At the r2SCAN meta-GGA level, an O atom (bonded to 3 In; 3.37 Å from the defect) at an O vacancy (charge 0; the missing O was bonded to 4 In; nearest metals In at 1.9 Å, In at 2.2 Å, In at 2.3 Å, In at 2.7 Å and In at 3.9 Å) in a-In–Ga–Zn–O with cation ratio In:Ga:Zn = 4:1:1 (remark: not checked against measurements; a learned potential made the glass; with the core hole its sign may differ) shows an O 1s XPS binding energy shift (initial-state approximation) referenced to the mean of all O sites in the defect-free film of -0.38 eV and an O 1s BE shift (initial state only, same atom, defective minus pristine) of 0.14 eV.
According to r2SCAN meta-GGA, a Ga atom (bonded to 4 O; to 5 O without the defect; 3.48 Å from the defect) at interstitial H (charge -1; as H on metal; nearest metals Ga at 1.5 Å, Zn at 2.3 Å, Ga at 3.1 Å, Ga at 3.2 Å and Ga at 3.2 Å) in a-In–Ga–Zn–O with cation ratio In:Ga:Zn = 1:2:1 (remark: such values missed their lab check; a learned potential made the glass; usually not the lowest form at this charge) has a ⁷¹Ga quadrupole coupling constant (C_Q) of 24.7 MHz and an electric-field-gradient (EFG) asymmetry η of 0.76.
At the harmonic transition-state theory on optB88-vdW//rev-vdW-DF2 level, the Si3H8* → SiH3SiH2* + SiH3* step on Si-terminated Mo3Si(110) already holding 3.7 PF3* per nm² (lateral cell area: 1.35 nm²) (remark: the same calculation in rev-vdW-DF2 missed its lab check on clean surfaces' barriers; the layer rearranges into a higher form than its reference, and a lower one may exist) shows a log10 of the forward rate constant in s⁻¹ at 200 °C of 0.6, a log10 of the forward rate constant in s⁻¹ at 300 °C of 2.7, a log10 of the forward rate constant in s⁻¹ at 400 °C of 4.2, a base-10 logarithm of the per-site reverse rate constant in s⁻¹ at 300 °C and unit coverages of -0.7 and a log10 of the probability of reaction per impinging gas molecule at 300 °C, provided the layer does not block it of -5.9.
According to r2SCAN meta-GGA, the recoil ejection of GaF from the surface of reconstructed amorphous InGaZnO4 with OH, plus 0.9 HF per nm² (T = 0 K, supercell area 1.16 nm², outward normal recoil of the whole GaF species, with its Ga atom 1.70 Å deeper than the topmost atom and 4 Ga–O bonds to the surface) (remark: a learned potential made the glass) has a pre-kick mean Ga-O bond length to the surface of 1.93 angstrom, an initial Ga-F bond length within the group of 1.86 angstrom, a summed Bader atomic charges of the moiety before the momentum kick of 1.17 e, a Bader charge on the kicked Ga atom before the kick of 1.96 e and a mean Bader charge on the bonded O neighbors before the kick of -1.29 e.